HfMo(010) surface in Cmmm, #65, 14.7 Å thick layer by DFT-PBE → surface energy 1.6 J/m²
ScBiO2Se in Cmcm, #63 by DFT-PBE → density 6.956 g/cm³, mean distance to the nearest neighbour 2.347 Å, lattice constant a 5.408 Å, lattice constant b 12.03 Å, lattice constant c 5.354 Å, mean distance from Bi to its 4 nearest neighbours 2.366 Å
L12-ordered Fe3Pt(111) surface, 4.2 Å thick layer by DFT-PBEsol → density of states within about 0.2 eV of the Fermi level 1.279 states/eV per atom, largest spin moment on one atom 2.778 μB
Ga2Al2SiO8(001) surface in C2/m, #12, 22.4 Å thick layer by DFT-PBEsol → calculated smallest direct gap 1.788 eV
CsK4(010) surface in C2/m, #12, 7.4 Å thick layer by DFT (LDA) → work function 2.4 eV
SnSiGe2 in R3m, #160 by optB86b-vdW (remark: doubtful) → density of states within about 0.2 eV of the Fermi level 0.056 states/eV per atom
PtSnMoSe6 in R3, #146, 2D sheet, 1-layer slab by rev-vdW-DF2 (remark: doubtful) → electron affinity 5.0 eV
B2 ScAl in Pm-3m by DFT-r2SCAN → volume 19 Å³ per atom
Ba2PtH6(110) surface in Cmce, #64, 8.2 Å thick layer by AM05 → surface energy 0.5 J/m²
NiCuAl2(100) surface in Imm2, #44, 8.2 Å thick layer by DFT-PBEsol (remark: doubtful) → density of states within about 0.2 eV of the Fermi level 0.397 states/eV per atom
L21 MnCo2Ge(110) surface, 6.0 Å thick layer by DFT-PBEsol → surface energy 2.2 J/m²
WMoS4 in Pmma, #51, 2D sheet, layer count 2 by rev-vdW-DF2 → electron affinity 4.4 eV
Tl8C4Te2SeS in R3m, #160 by PET-MAD-S 1.6 (machine-learned potential) → highest zone-centre vibration of the computed cell 468.9 cm⁻¹, energy of mixing from Tl4C2TeSe and Tl4C2TeS in the R3m structure 0.305 meV/atom
L10 NiFe in P4/mmm, #123, Pt incorporated on the Ni sublattice (PtNi), biaxial ε_∥ = +0.75% on (001), 25% Pt by MS2 → density of states within about 0.4 eV of the Fermi level 0.593 states/eV per atom, spin polarisation near the Fermi level -34.83 %, net spin moment of the cell 13.26 μB, largest spin moment on one atom 2.755 μB
Sr2HfSnO6 in C2/m by DFT-PBEsol (remark: doubtful: it includes the strain energy of another functional's geometry) → formation energy -2.9 eV per atom
CoFe in C2/m, #12, Ni incorporated on the Co sublattice (NiCo) (8-fold site), 25% Ni substitution by DFT-PBE → lattice constant a 8.997 Å, lattice constant b 2.860 Å, lattice constant c 8.038 Å, mean distance from the doped site to its 8 nearest neighbours 2.478 Å, change in volume per atom 0.227 %
Rh2O3(0001) surface in R-3c, #167, 7.0 Å thick layer by DFT-PBE → surface energy 1.2 J/m²
A15 Nb3Ge in Pm-3n, #223 by DFT-r2SCAN → lattice constant a 5.144 Å; vs expt.: a = 5.168 Å (cubic, X-ray diffraction)
GeSiO4(010) surface in Pc, #7, 15.3 Å thick layer by PBE0@PBE → calculated smallest direct gap 4.216 eV
LaY5Nb2O14 in C2/m, #12 by SevenNet-0 (machine-learned potential) → volume 14 Å³ per atom
Ca2MoWO8 in I-4, #82 by DFT (LDA) → calculated band gap 3.6 eV
TiPN3 in Amm2, #38, Sb incorporated on the Ti sublattice (SbTi), sublattice concentration 1/6 by DFT-r2SCAN → calculated widest gap near the Fermi level 0.966 eV, calculated gap between filled and empty levels 0.000 eV
PtNiSi2(010) surface in Pmc21, #26, 17.6 Å thick layer by DFT-PBE → work function 4.7 eV
MgScGaO4 in R3m, (11-20) surface, 4.9 Å film by DFT-PBEsol → calculated band gap 3.0 eV